Simulation summary

With r²SCAN, we obtain for NaBa4F10 [C2/m] an absolute energy difference between the majority- and minority-spin VBMs of 0.00 eV.
With r2SCAN+U, we obtain for RbMoF6 [Immm] an absolute energy difference between the majority- and minority-spin VBMs of 2.99 eV.
With r²SCAN, we obtain for NaSr4F10 [C2/m] an absolute energy difference between the majority- and minority-spin VBMs of 0.02 eV.
With r2SCAN+rVV10, we obtain for C6H20FeN14O8 [P-1] an absolute energy difference between the majority- and minority-spin VBMs of 1.48 eV.
Calculations on YbAl3(BO3)4 [R32] with r²SCAN yield an absolute energy difference between the majority- and minority-spin VBMs of 0.04 eV.
With r²SCAN, we obtain for Rb2Li2SrF7 [C2/m] an absolute energy difference between the majority- and minority-spin VBMs of 0.06 eV.
Calculations on Ca2AlF8 [C2/m] with r²SCAN yield an absolute energy difference between the majority- and minority-spin VBMs of 0.05 eV.